DFT results

amorphous indium zinc oxide with an atomic In:Zn ratio of 2:1, O atom (bonded to 2 In and 2 Zn; 2.86 Å from the defect) at an O vacancy holding one H (charge -1; as H on metal; the missing O was bonded to 2 In and 1 Zn; nearest metals In at 1.4 Å, In at 2.0 Å, Zn at 3.1 Å, Zn at 3.2 Å and In at 3.7 Å) by LAK on r²SCAN geometries (remark: such values missed their lab check; a learned potential made the glass; metals trap two of the electrons, and in HSE06 such forms are almost never as stable as charge +1; includes a lasting rearrangement of the glass) => oxygen-17 quadrupolar coupling C_Q 2.36 MHz
amorphous gallium zinc oxide with an atomic Ga:Zn ratio of 5:1, O atom (neighbours Ga at 1.86 Å (which has 4 O), Ga at 1.89 Å (4 O), Zn at 1.99 Å (4 O); 2.47 Å from the defect) at an O vacancy (charge +2; the missing O was bonded to 2 Ga and 1 Zn; nearest metals Zn at 2.1 Å, Ga at 2.4 Å, Ga at 2.6 Å, Ga at 2.9 Å and Ga at 3.2 Å) by LAK on r²SCAN geometries (remark: such values missed their lab check; a learned potential made the glass) => oxygen-17 quadrupolar coupling C_Q 4.98 MHz, ηQ 0.48
amorphous indium gallium oxide with an atomic In:Ga ratio of 1:2, O atom (bonded to 1 In and 2 Ga at 1.85 to 2.11 Å), sample 4, generated by quenching, no defect introduced by LAK on r²SCAN geometries (remark: such values missed their lab check; a learned potential made the glass) => oxygen-17 quadrupolar coupling C_Q 5.07 MHz
amorphous gallium zinc oxide with an atomic Ga:Zn ratio of 1:2, O atom (bonded to 1 Ga and 3 Zn; to 1 Ga and 2 Zn without the defect; 3.61 Å from the defect) at an O vacancy (charge +2; the missing O was bonded to 3 Zn; nearest metals Zn at 1.8 Å, Zn at 1.9 Å, Ga at 3.0 Å, Ga at 3.1 Å and Ga at 3.2 Å) by HSE06 on r²SCAN geometries (remark: such values missed their lab check; a learned potential made the glass; includes a lasting rearrangement of the glass) => oxygen-17 quadrupolar coupling C_Q 3.70 MHz